First-principles data

formula & system & functional & remark & In 3d BE shift vs. mean In BE of the defect-free film [eV] \\
\hline
In2O3 in the amorphous state & In atom (with a share of the trapped electrons; neighbours O at 2.12, 2.19, 2.26, 2.36 and 2.52 Å; nearest metal In at 3.26 Å; 2.86 Å from the defect) at interstitial H (charge -1; as a hydroxyl; nearest metals In at 2.5 Å, In at 2.7 Å, In at 2.9 Å, In at 2.9 Å and In at 3.1 Å) & HSE06 ΔSCF on r2SCAN geometries & not checked against measurements; a learned potential made the glass; the structure isn't a minimum in HSE06; it may ionize in a larger cell; metals trap two of the electrons, and in HSE06 such forms are almost never as stable as charge +1; without the cell's charged background, about 0.2 eV higher per unit of positive charge & -0.93 \\